formula & space group & system & theory & vacuum work function [eV] \\
\hline
(112̄0) Hf₄C₂SbAs surface & No. 187 & 5.1 Å film & r²SCAN & 3.94 \\
Fe4B3 & C2/c & (001) surface, 3.7 Å film & GGA-PBEsol & 4.57 \\
(010) TaW₃ surface & No. 71 & 6.7 Å film & r²SCAN & 4.87 \\
NiCu2Sn4 & C2/m & (001) surface, 15.4 Å film & r²SCAN & 4.18 \\